Calculated properties

Task: estimate the r²SCAN result for NiAs-type AlP (P63/mmc).
Answer: softest optical mode frequency at q = 0 (negative if unstable) 180.4 cm⁻¹

Q: What does GGA-PBEsol give for Ti2W2C3 (Imm2)?
A: The ΘD (elastic) is 604.8 K.

Q: What does HSE give for ordered In0.75Al0.25Sb0.5As0.5 (C2) (at p = 1 GPa)?
A: The a is 13.75 Å, the unit-cell edge length b is 6.194 Å, the cell parameter along the c axis is 6.187 Å, the theoretical density is 5.378 g/cm^3, the average nearest-neighbour interatomic distance is 2.580 Å and the shortest center-to-vertex distance in the As coordination polyhedron is 2.468 Å.

Q: What does r2SCAN-L give for ZnSi (P2_1/m) (remark: doubtful: it includes the strain energy of another functional's geometry)?
A: The enthalpy of formation is 0.23 eV per atom.

Q: What does r2SCAN+rVV10 give for Pb3SnO6 (R-3) (uniaxial [11-20] strain of -1%)?
A: The V/N is 14.2 A^3/atom.

Task: estimate the DFT-LDA result for W2OF8 (C2/m) ((001) plane strained biaxially by +3.6%, remaining dimensions unchanged).
Answer: calculated VBM–CBM gap 0.00 eV

Q: What does PET-OMat-S (machine-learned potential) give for CSi13 (R3m)?
A: The G_VRH is 59.69 GPa, the isotropic Young's modulus in the Voigt–Reuss–Hill (VRH) scheme is 146.9 GPa, the elastic tensor component C11 is 166.2 GPa, the elastic tensor component C12 is 51.76 GPa, the elastic tensor component C13 is 44.59 GPa and the elastic tensor component C33 is 205.7 GPa.

Task: estimate the DFT-LDA result for ordered In2.5Ga0.5S4 (I-4) (+2% uniaxial deformation along [110], cell otherwise fixed).
Answer: density of states within about 0.4 eV of the Fermi energy 0.265 states/eV per atom